Calculated properties

Formula & Space group & Case & Theory & Remark & Result \\
\hline
gas-phase dissociative ionization e⁻ + MgCp(tBu) → MgCp + tBu⁺ + 2 e⁻ & - & - & PBE0-D3(BJ)//ωB97X-D3(BJ) & not checked against measurements & thermochemical threshold at 0 K 8.63 eV \\
Nb$_4$N$_3$ & I4/mmm & substitutional vanadium on the Nb site, lowest-energy inequivalent site & r2SCAN & - & q$_{Bader}$(V) 1.34 e; atomic magnetic moment of vanadium 1.57 μB; relaxation volume -2.7 Å3; shortest vanadium-nitrogen distance 2.14 Å \\
CH$_3$CH$_2$CCHCHCHCH on Co/Si-terminated CoSi$_2$(110) & - & - & rev-vdW-DF2 & this method missed its lab check & formation energy relative to CH$_4$(g) and H$_2$(g) 6.07 eV \\
interstitial O near the interface of SiO2 on the polar faces of 4H-SiC & - & 4.9 Å into the 4H-SiC from interface 2, the C face, (000-1), of 4H-SiC against SiO2, bonded to 1 C + 2 Si at charge +2, bonded to 3 Si at charge -2 & HSE06 & one site in one model & integrated spin density in charge state +2 0.00 μB; shortest bond length of the O atom, to C, charge state +2 1.324 Å; Q(O) from IAO analysis, charge state +2 -0.50 e \\
ZnO & P6$_3$mc & Hg on Zn's site at the perfect basal screw dislocation, Burgers vector 1/3⟨11-20⟩, line along ⟨11-20⟩, core structure: shuffle set, in the middle of a six-membered ring, one defect per 12.9 Å of line & r2SCAN & this method missed its lab check in Si & E$_b$ to the dislocation (E$_b$ > 0 attractive), E$_F$ − E$_{VBM}$ = 0.01 eV 0.67 eV; E$_b$ to the dislocation (E$_b$ > 0 attractive), E$_F$ − E$_{VBM}$ = 1.19 eV 0.67 eV \\
amorphous In-Ga oxide (In:Ga = 1:1) & - & In atom (bonded to 6 O; 3.91 Å from the defect) at an O vacancy (charge 0; the missing O was bonded to 3 In and 1 Ga; nearest metals In at 1.7 Å, Ga at 1.8 Å, In at 2.2 Å, In at 2.6 Å and Ga at 3.0 Å) & r2SCAN & such values missed their lab check, which had only other elements; a learned potential made the glass & ¹¹⁵In quadrupolar coupling constant C_Q 249 MHz; asymmetry η$_Q$ of the quadrupole coupling tensor 0.30 \\
amorphous Ga-Zn oxide (Ga:Zn = 1:1) & - & Zn atom (bonded to 4 O at 1.90 to 2.06 Å) (the lower in coupling of 2 such), defect-free, quenched sample 3 & HSE06 on r²SCAN geometries & such values missed their lab check; a learned potential made the glass & zinc-67 quadrupolar coupling C_Q -27.1 MHz \\
a-InGaZnO$_4$ & - & In atom (neighbours O at 2.10, 2.14, 2.15, 2.19 and 2.28 Å; nearest metal Zn at 2.96 Å; 5.27 Å from the defect) at an O vacancy holding one H (charge 0; as H on metal; the missing O was bonded to 3 In and 1 Zn; nearest metals Zn at 1.8 Å, In at 2.2 Å, In at 2.4 Å, In at 2.6 Å and Zn at 3.0 Å) & r2SCAN & a learned potential made the glass; it may ionize in a larger cell; this form is never the stable one in HSE06 & s-channel spin population in the atom's projector augmented-wave sphere 0.003 electrons; p-orbital spin population in the atom's PAW sphere 0.001 electrons; d spin density integrated over the atom's PAW sphere 0.000 electrons \\